DFT results

C [Fd-3m], B on C's site next to Mg on C's site, charge +1, spin 1, about C3v symmetry, nucleus: C with 3 C at 1.48 to 1.50 Å and 1 Mg at 1.92 Å, with the most spin, mean of 3 alike by DD-PBE0 on HSE06 geometries -> isotropic HFCC for ¹³C 34.1 MHz, axial component b of the carbon-13 hyperfine tensor (A∥ = a + 2b) 24.5 MHz, atomic spin population (Voronoi partitioning) 0.404 electrons
a (111) superlattice of perovskite BaTiO3 and BaSnO3, 2 and 2 cation planes in turn, stress-free, space group R-3m by r²SCAN+rVV10 (remark: not checked against measurements; its symmetry isn't settled) -> average Ba bond length 2.865 Å, min. Ba bond length 2.830 Å, ECN of Ba 12.0, maximum atomic displacement of Ba relative to its ideal position 0.04 Å, average Ti bond length 1.990 Å, min. Ti bond length 1.974 Å
bond scission step SiHCl$_3$* → SiHCl$_2$* + Cl* on the Co/Si-terminated (100) facet of CoSi decorated with Co adatoms at 20.5 nm⁻², supercell area of 1.17 nm² by harmonic transition-state theory on r²SCAN+rVV10//rev-vdW-DF2 (remark: the same calculation in rev-vdW-DF2 missed its lab check on clean surfaces' barriers; the energy of spin polarization is rev-vdW-DF2's; it may split as it lands; the slab's lower magnetic state isn't used; further bonds break past the saddle) -> log₁₀ of the forward rate constant k$_f$ (s⁻¹) at 200 °C 10.9, log₁₀ of the forward rate constant k$_f$ (s⁻¹) at 300 °C 11.1, log₁₀ of the forward rate constant k$_f$ (s⁻¹) at 400 °C 11.4
SiHCl$_2$* dissociation to SiCl$_2$* + H* over Si-terminated HfSi(210) (lattice constants b < c < a) by rev-vdW-DF2 -> transition-state Si–H bond length for the bond being broken 2.00 Å, ν‡ (magnitude of the imaginary frequency, fixed slab) 729 cm⁻¹, net Bader charge of the adsorbate at the transition state -0.77 e, zero-point vibrational energy correction to the forward reaction barrier -0.08 eV
amorphous In-Ga-Zn oxide (In:Ga:Zn = 2:3:1), Ga atom (with a share of the trapped electrons; neighbours O at 1.87, 1.89 and 1.90 Å; nearest metal Ga at 2.60 Å; 1.55 Å from the defect) at an O vacancy with one H 2.1 Å away (charge -1; as H on metal; the missing O was bonded to 1 In and 2 Ga; the metals nearest to the vacant site are Ga at 1.6 Å, Ga at 1.6 Å, In at 2.3 Å, Ga at 3.5 Å and Ga at 3.8 Å) by HSE06 on r²SCAN geometries (remark: such values missed their lab check; a learned potential made the glass; metals trap two of the electrons, and in HSE06 such forms are almost never as stable as charge +1) -> ⁷¹Ga C_Q -7.9 MHz, quadrupole asymmetry parameter η 0.58
Ni [Fm-3m], free-standing 0.69 nm thick (100) film, 4 atomic layers, 300 K, current along [001] by PBEsol (remark: not checked against measurements) -> G$_{ball}$/W (ΔE$_F$ = -0.2 eV) 15.3 G₀/nm, G$_{ball}$/W (ΔE$_F$ = -0.1 eV) 16.6 G₀/nm, G$_{ball}$/W (ΔE$_F$ = +0.1 eV) 13.3 G₀/nm, G$_{ball}$/W (ΔE$_F$ = +0.2 eV) 12.3 G₀/nm
amorphous In-Ga-Zn oxide (In:Ga:Zn = 4:2:3), In atom (bonded to 4 O; 3.45 Å from the defect) at an O vacancy (charge +2; the missing O was bonded to 2 In, 1 Ga and 1 Zn; nearest metals In at 2.1 Å, Zn at 2.3 Å, Ga at 2.5 Å, In at 2.7 Å and In at 3.4 Å) by LAK on r²SCAN geometries (remark: such values missed their lab check, which had only other elements; a learned potential made the glass) -> ¹¹⁵In quadrupolar coupling constant C_Q -116 MHz
clean InAs(001) with the β2(2×4) reconstruction, neutral C atom on As's site, 2.96 nm² supercell by rev-vdW-DF2//r²SCAN+rVV10 (remark: r2SCAN+rVV10 missed its lab check; a carrier lies partly on the slab's underside; may include the trapping of the dopant's carrier) -> segregation energy L7 → L1 (negative = favourable) 0.15 eV, segregation energy from the seventh atomic layer to the third atomic layer (a fourfold site) (negative if favourable) -0.09 eV, segregation energy from the seventh atomic layer to the third atomic layer (a threefold site next to one anion) (negative if favourable) 0.13 eV, segregation energy from layer 7 to layer 5, negative if favored 0.01 eV
wurtzite-structure AlN containing 16.7 at.% calcium and 16.7 at.% silicon relative to total cations, film orientation (0001), biaxial strain -1%, one Al$_{32}$Ca$_8$Si$_8$N$_{48}$ SQS, switching path: uniform, via layered hexagonal by r²SCAN+rVV10 -> average relative displacement of anions and cations on polarization reversal 1.217 Å, path-averaged dynamical charge of the anion -2.97 e
one N guest atom on suspended monolayer graphene with a V$_2$ vacancy in which the 4 rim carbons are replaced by O, at the transition state for permeation by r²SCAN+rVV10 (remark: bonds of the sheet break open; the spin state depends on the k-mesh) -> net spin magnetisation 0.00 Bohr magnetons
wurtzite gallium nitride [#186], Cd at the Ga position adjacent to Fe at the Ga position (CdGa–FeGa), charge 0, spin 2, about C1 symmetry, nucleus: Ga with 4 N at 1.93 to 1.96 Å, 3.23 Å from the atom with the most spin by HSE06 (remark: the isotropic part lacks core polarization) -> A$_{iso}$(⁶⁹Ga) 22.8 MHz, axial hyperfine coupling constant b of ⁶⁹Ga (with A∥ = a + 2b) 1.89 MHz
0.25 ML O(hcp)/Ru(0001)-(2×2), surface Ru atom (bonded to O and 9 Ru, and to Ti of the adsorbate; 1.2 Å below the adsorbate-free surface's top heavy atom) beside intact adsorbed TiBr4, adsorbed at an areal density of 0.99/nm² by r²SCAN ΔSCF on r²SCAN+rVV10 geometries (remark: its lab check passed, but had no case like this; partly dissociated, with a bond stretched by over 18%; at best metastable, as a reacted form is lower; a bond of the surface opens) -> Ru 3d5/2 core-level binding energy (CLBE, Fermi-level reference, aligned to one measured peak) 279.81 eV, binding energy offset of the ruthenium 3d5/2 photoemission peak from the substrate's own peak -0.18 eV, Ru 3d5/2 BE shift from the substrate line (initial-state part only) -0.17 eV, Ru 3d5/2 core-level shift from the substrate line (final-state part only) -0.01 eV
zinc-blende gallium phosphide [#216], Pd at the Ga position (PdGa), N↑ − N↓ equivalent to 2 μB at q = +1 and 3 μB at q = 0 by r2SCAN (remark: the spin is unsure) -> mass-weighted lattice relaxation ΔQ between the +1 and 0 charge states 1.20 amu^½ Å, largest shift in atomic position between the relaxed +1 and 0 charge states 0.06 Å
IrCl adsorbed on Ir(111) precovered with 3.9 N per nm², 1.03 nm² cell by optB88-vdW//rev-vdW-DF2 (remark: the same calculation in rev-vdW-DF2 missed its lab check on clean surfaces) -> formation energy referenced to solid Ir and gas-phase HCl and H$_2$ 0.43 eV, change in adsorbate binding energy from the clean surface (positive = weakened, negative = strengthened) 0.53 eV
α-alumina [#167], Si at the Al position adjacent to an interstitial H atom (Si$_{\mathrm{Al}}$–H$_{\mathrm{i}}$), total magnetic moment 1 μB for q = -1 and 0 μB for q = -2, metastable configuration at q = -1 by DD-r²SCAN (remark: it has rearranged away from the named sites) -> (-/2-) level relative to the valence band maximum 7.73 eV, (-/2-) level's depth below the conduction band minimum 2.42 eV
the first intermediate in the aqueous cleavage of the Si-N bond of SiF3-NHBH2 (a cluster model of SiBN) by H3PO4, 3 further explicit waters, etchant at 1 mol/L, associative path; at this point: adduct by ωB97M-V/SMD//B3LYP-D4 -> Wiberg bond index (WBI) for the Si-N bond to the departing group 0.71, IAO-derived charge of the silicon center 1.99 e, IAO-derived partial atomic charge on the N being displaced -0.96 e, Wiberg bond order of the new Si–O bond 0.46
hydroxylated monoclinic HfO$_2$(-111) surface bearing 2.3 terminal OH and 2.3 bridging OH per nm², reaction O-H* + O-Si(SiCl3)Cl2* → (O)2Si(SiCl3)Cl* + HCl (later ligand exchange; following O-H* + Si2Cl6 → O-Si(SiCl3)Cl2* + HCl; the grafted Si is bonded to one OH of the surface; SiCl3 = trichlorosilyl), cell area 1.31 nm² by r²SCAN+rVV10 (remark: this method missed its lab check on barriers; a surface group had already gained or lost an atom, unlike in the equation; the saddle covers only part of the step; the starting fragment isn't quite the equation's) -> energy barrier 0.75 eV, overall energy barrier including desorption (largest rise from any state to a subsequent one) 1.31 eV
RhO(chd) adsorbed on Rh(100), chd: 1,3-cyclohexadiene by optB88-vdW//rev-vdW-DF2 (remark: the same calculation in rev-vdW-DF2 missed its lab check) -> formation energy relative to Rh(s), CH$_4$(g), H$_2$O(g) and H$_2$(g) 5.04 eV
S vacancy complexed with NH near the amorphous HfO$_2$/monolayer MoS$_2$ interface, 1L-MoS$_2$ side of interface 1, defect-interface separation 1.5 Å by TASK (remark: one site in one model; shallow levels aren't counted; the passivant doesn't stay bonded at the defect; includes a wider rearrangement of the stack) -> stable charge state with the Fermi level at the VBM of monolayer MoS$_2$ 2 e, ground-state defect charge q with ε$_F$ at the monolayer MoS$_2$ conduction-band minimum 0.00 e
cubic magnesium oxide [#225], Ti at the Mg position (TiMg), charge +1, spin 1/2, about D4h symmetry, nucleus: Ti with 6 O at 2.01 to 2.09 Å, part of the defect and with the most spin by HSE06 (remark: transition-metal guests' couplings missed their lab check; much of the isotropic part may be the PAW potential's error; the orbital term is left out, and may be large) -> smallest-magnitude principal value of the ⁴⁷Ti hyperfine tensor 26.2 MHz, ⁴⁷Ti hyperfine matrix eigenvalue with the second-largest absolute value 26.2 MHz, principal titanium-47 hyperfine parameter of greatest magnitude 79.0 MHz, core-polarization (CP) term of the ⁴⁷Ti contact hyperfine interaction 60.1 MHz
pristine Mo(110) slab, band of the C-H stretch of CH2 bonded to C and three Mo (the higher in wavenumber of 2 such; one mode per cell) at the reacting site after the step Et* → CH2=CH2* + H* (earlier: Et is adsorbed alone), 1.1 nm² surface cell by r²SCAN+rVV10 (remark: the product may have lower forms) -> mean internuclear distance r of the bonds taking part in the stretch 1.098 Å, axial component of the bond's Cartesian interatomic force constant 29.2 eV/Å²
oxygen vacancy (V_O) in the vicinity of the HfO$_2$/GaN(0001) interface, a-HfO$_2$/GaN(0001) Ga-face, interface 1, 0.8 Å into the a-HfO$_2$, site bonded to 1 Ga and 2 Hf by HSE06 (remark: one site in one model; includes a wider rearrangement of the stack; not converged with the cell's size; a lower structure may be missing; this method missed its lab check; includes rebonding) -> 1D configuration coordinate offset ΔQ, charge states +2/0 18.0 amu^½ Å
4H-silicon carbide, As at the Si position adjacent to an interstitial H atom (As$_{\mathrm{Si}}$–H$_{\mathrm{i}}$), cubic-like Si lattice site (k), N↑ − N↓ = 1 at charge +1 and 0 at charge 0 (moments in μB), local-minimum but not lowest-energy structure at charge 0 by HSE06 (remark: one charge is never the lowest (negative U); such values missed their lab check) -> Franck–Condon relaxation energy in charge state +1 after a vertical transition from charge state 0 0.61 eV, electron–phonon coupling strength (Huang–Rhys factor) in charge state +1, from the geometry of charge state 0 12, effective phonon energy ħΩ in charge state +1, along the +1/0 configuration coordinate 47 meV, Franck–Condon relaxation energy in charge state 0 after a vertical transition from charge state +1 0.62 eV, electron–phonon coupling strength (Huang–Rhys factor) in charge state 0, from the geometry of charge state +1 11, effective phonon energy ħΩ in charge state 0, along the +1/0 configuration coordinate 50 meV
CH$_3$NH* → CH$_2$NH* + H* step on the (001) face of Al/Cu-terminated η2-CuAl, indexed with b < c < a by r²SCAN+rVV10//rev-vdW-DF2 (remark: the same calculation in rev-vdW-DF2 missed its lab check; the saddle is mainly another motion than the bond's breaking) -> E$_{TS}$ − E$_{IS}$, with the adsorbed reactant as initial state 1.34 eV
bilayer of WSiGeN4 (N-Ge-N-W-N-Si-N from the bottom) on WSiGeN4 (N-Si-N-W-N-Ge-N from the bottom) sliding from AbBcBbA BaAcAaB to AbBcBbA CbBaBbC stacking, stacking written from the bottom layer up, anion sites capitalized by rev-vdW-DF2 (remark: not checked against measurements) -> cell parameter a (kept at the isolated-layer value) 2.959 Å, peak interlayer shear stress (out of AbBcBbA BaAcAaB stacking) 923 MPa
cubic iron [#229], sheared along [11-1] on (112), cell otherwise free to relax by PBEsol -> strain perpendicular to the slip plane at a shear strain of 1.4% -0.1 %, strain perpendicular to the slip plane at a shear strain of 3.5% -0.3 %, strain perpendicular to the slip plane at a shear strain of 7% -0.3 %, strain perpendicular to the slip plane at a shear strain of 10.5% 0.0 %, strain perpendicular to the slip plane at a shear strain of 14% 0.7 %, strain perpendicular to the slip plane at a shear strain of 17.5% 1.4 %
bare AlN(10-10) surface, ordered monolayer of the phosphonic acid C12H24F3O3P (R-PO(OH)2 → RPO3H* + H*, R = 12,12,12-trifluorododecyl, H* on a surface anion), 3.24 × 10¹⁴ molecules/cm², 1 per cell by rev-vdW-DF2 (remark: this kind of calculation missed its lab check; such changes were mostly too negative; protons moved, so the layer isn't quite the equation's product) -> work function change upon coating (vacuum level shift, no band bending) 1.50 eV
wurtzite ZnO doped with Ga (8.33% of cation sites), charge-compensated by cation vacancies (4.17% of cation sites), stress-free, single Zn$_{42}$Ga$_4$O$_{48}$ special quasirandom structure, collective polarization reversal through the hexagonal-BN-like intermediate by LDA (remark: not checked against measurements) -> barrier height for polarization switching 93.5 meV per formula unit, energy of the switched state referenced to the as-built state, dopants staying on the same sites 1.2 meV per formula unit
gas-phase protolysis Pt(MeCp)(CH3)2(NH2) + NH3 → Pt(MeCp)(CH3)(NH2)2 + CH4 by transition-state theory with Eckart tunneling on ωB97M-V//ωB97X-D3(BJ) (remark: this method missed its lab check on rates) -> log10 of the per-collision reaction probability at 100 °C in the high-pressure limit -29.9, log10 of the per-collision reaction probability at 200 °C in the high-pressure limit -24.7, log10 of the per-collision reaction probability at 300 °C in the high-pressure limit -21.2, log10 of the per-collision reaction probability at 400 °C in the high-pressure limit -18.7
a-SrTiO$_3$, reaction Ti-O + NH3 → Ti-NH2 + H-O of one molecule with one Ti-O bond, at one 1.77 Å bond of the attacked TiO5 unit, selected for low transition-state energy, the leaving O bound to 1 Ti and 3 Sr at 91°, 100° and 147° from the bond by r²SCAN+rVV10 (remark: barely checked against measurements; a learned potential made the glass; other bonds change too; probably about 0.2 eV too low, to judge by coupled cluster on molecules; the search is unsure in glasses with a metal; includes the molecule's move from another atom, where it may react more easily; the attacked bond doesn't fully break) -> transition-state energy above the molecule's lowest state beside the bond 0.31 eV
Sn-O bond breaking in Sn(OH)$_3$-OIn(OH)$_2$(H$_2$O) by aqueous HCl, as a cluster model of an oxide of In, Ga, Zn or Sn (IGZO, ITO and the like), 3 more waters included explicitly, 1 mol dm⁻³ etchant with its components already associated, metal first takes up the new ligand by ωB97M-V/SMD//B3LYP-D4 (remark: this method missed its lab check; the change with temperature is unreliable; the metal has fewer neighbors than in many solids, so may react far more easily than its film; the metal may hold too few waters; ωB97M-V's barriers on metals are below measured ones; forms with a further bridge, which can be much lower, were left out) -> free energy of activation ΔG$_{act}$ (80 °C, max. rise from reactants or any prior minimum) 51.0 kJ/mol, log10 of the Eyring rate constant per bond (s⁻¹) at 80 °C and 1 M preassociated etchant 5.3
hydroxylated wurtzite ZnO(0001) (5.6 bridging OH/nm²), Cl atom (in Cl2HSi; bonded to Si; Cl-Si 2.11 Å) of reacted SiHCl3 (split into Cl2HSi (on O) and Cl (on Zn)), adsorbed at an areal density of 0.92/nm² by r²SCAN on r²SCAN+rVV10 geometries (remark: the slab has an unscreened polarization field; other products may be lower) -> Cl Bader charge (ground state) -0.77 e, Cl Bader charge (core-hole state, incl. hole charge) -0.02 e, adsorbate Bader electron gain in the core-hole state (overstates charge transfer) 0.16